Calculated properties

Task: estimate the HSE06-D3(BJ)//r2SCAN+rVV10 with a CCSD(T) cluster correction result for the etch step (*O)SiF3 + HCl(g) → *OH + SiClF3(g) (HCl breaking the last Si-O back bond; once the site has reacted with 2 HF) on amorphous SiO2 with 1.4 free OH per nm² (at the Si that starts bonded to F at 1.56, F at 1.57, F at 1.58 and O at 1.59 Å, whose 1.59 Å bond breaks, 1.45 nm² cell) (remark: not checked against measurements; one patch of a glass that a learned potential made; one site of one small amorphous model; the surface is metastable, as it has a lower form).
Answer: energy change on adsorption of the intact reactant (negative if bound) -0.22 eV, energy of reaction for infinitely separated reactants and products 0.69 eV, reaction energy from separated reactants to adsorbed products 0.25 eV and desorption energy of the gas-phase product 0.43 eV

Task: estimate the HSE06-D3(BJ)//r2SCAN+rVV10 with a ωB97M-V cluster correction result for the etch step (*N)2(*NH)ZrF + HF(g) → (*N)2ZrF2···*NH2 (HF adding across the Zr-N back bond (to *NH); Zr in place of the reacting Si atom; the site also has a dative bond to *NH) on β-Si3N4(0001) with 6.0 NH2 and 6.0 NH per nm² (1.50 nm² cell) (remark: not checked against measurements).
Answer: energy change on adsorption of the intact reactant (negative if bound) -0.66 eV and ΔE_rxn from isolated reactants to product -1.70 eV

Task: estimate the RPBE//r2SCAN+rVV10 result for the etch step (*Si)2(*SiH)Si• + HBr(g) → (*Si)2(*SiH)SiBr + H(g) (the dangling bond taking Br from HBr) on (100) silicon with a 2×1 dimer reconstruction and every dimer atom singly H-terminated (A_cell = 1.18 nm²) (remark: not checked against measurements).
Answer: energy change on adsorption of the intact reactant (negative if bound) -0.07 eV, energy of reaction for infinitely separated reactants and products 0.51 eV, reaction energy from separated reactants to adsorbed products 0.57 eV and desorption energy of the gas-phase product -0.06 eV

Q: What does r2SCAN+rVV10 give for the reaction NH3(g) → NH2* + H* (dissociative adsorption) at the two atoms of one dimer (bare Ge and bare Ge) on otherwise Cl-saturated Ge(001)(2×1) (in-plane supercell area 2.56 nm²) (remark: not checked against measurements)?
A: The energy of adsorption before reaction, with negative values for bound states is -1.85 eV and the energy of reaction, from isolated reactants to product is -1.29 eV.